Calculated properties

Q: What does PBEsol on HSE06 geometries give for Hf on Al's site next to a vacancy of Al in wurtzite AlN (P63mc) (charge 0, spin 1, about Cs symmetry)?
A: The total spin-up minus spin-down population of the Al atoms is 0.04 electrons, the total spin-up minus spin-down population of the Hf atoms is 0.01 electrons and the total spin-up minus spin-down population of the N atoms is 1.95 electrons.

Q: What does PBEsol on HSE06 geometries give for Mg on the Ga site next to Al on the Ga site in β-gallium oxide (C2/m) (charge +1, spin 1, on the Ga site with 6 O at a mean 2.00 Å and the Ga site with 6 O at a mean 2.00 Å, about C1 symmetry)?
A: The total spin-up minus spin-down population of the Al atoms is -0.01 electrons, the total spin-up minus spin-down population of the Ga atoms is -0.02 electrons, the total spin-up minus spin-down population of the Mg atoms is -0.01 electrons and the total spin-up minus spin-down population of the O atoms is 2.03 electrons.